[r²SCAN+rVV10] Cm4BCl5 (C2/m): nearest-neighbour distance d(Cm–B) = 2.52 Å, nearest-neighbour distance d(Cm–Cl) = 2.80 Å
[r2SCAN] Ti4MoC5 (R-3m): unscreened Drude plasma energy = 3.73 eV, smallest eigenvalue of the unscreened plasma frequency tensor = 3.41 eV, first (lowest) plasmon energy = 12.25 eV, opaque-surface solar absorptance α_sol = 48 %, visible light transmission (VLT) through a 10 nm film = 28 %, spectral width of the indefinite-permittivity range = 0.00 eV
[r²SCAN with spin–orbit coupling] LaSi3N5 (P212121): valence-band spin splitting = 0.00 meV, spin-splitting energy ΔE (CB) = 0.00 meV
[r²SCAN with spin–orbit coupling] Sr6N3BrF2 (P-3m1): valence-band spin splitting = 0.00 meV, α (VB spin splitting) = 0.00 eV Å, spin-splitting energy ΔE (CB) = 0.00 meV, spin-splitting coefficient α_CB = 0.00 eV Å
[r²SCAN with spin–orbit coupling] MgZnO2 (Pna21): valence-band spin splitting = 0.00 meV, spin-splitting energy ΔE (CB) = 0.00 meV
[r2SCAN] Mg3Rh2CuIn3 (P-62m): nearest-neighbour bond length d(Cu–In) = 2.70 Å, nearest-neighbour bond length d(Rh–In) = 2.74 Å, nearest-neighbour bond length d(Mg–Rh) = 2.85 Å
[r2SCAN] La2Pt6ZnB (R-3m): La 5d orbital occupancy per atom = 2.1, La 5d-band center vs. E_F (occupied states) = -3.25 eV, La 4f orbital occupancy per atom = 0.2, La 4f-band center vs. E_F (occupied states) = -2.56 eV, Pt 5d orbital occupancy per atom = 9.0, Pt 5d-band center vs. E_F (occupied states) = -3.39 eV
[r²SCAN+U+rVV10] KCoMoCl6 (C2): abs(C_Q) for Co = 84.3 MHz, highest NQR transition frequency for Co = 18.1 MHz, molybdenum electric field gradient (V_zz) = 0.73 ×10²¹ V/m², (V_xx − V_yy)/V_zz at the Mo site = 0.30, abs(C_Q) for Mo = 0.391 MHz, highest NQR transition frequency for Mo = 0.115 MHz
[HSE06] RbNa4Cu3F12 (Im-3): magnitude of the largest Cu magnetic moment within atomic spheres = 0.61 μB
[r2SCAN] Ca3In2Ga4 (P3m1): stiffness coefficient c11 = 108 GPa, stiffness coefficient c12 = 40.5 GPa, stiffness coefficient c13 = 22.0 GPa, stiffness coefficient c33 = 81.5 GPa, stiffness coefficient c44 = 51.0 GPa, stiffness coefficient c14 = -5.9 GPa
[r2SCAN] PtScTaO6 (P42nm): splitting of the top two valence bands = 0.00 eV
[r²SCAN with spin–orbit coupling] α-anhydrous cadmium sulfate: valence-band spin splitting = 0.00 meV, spin-splitting energy ΔE (CB) = 0.00 meV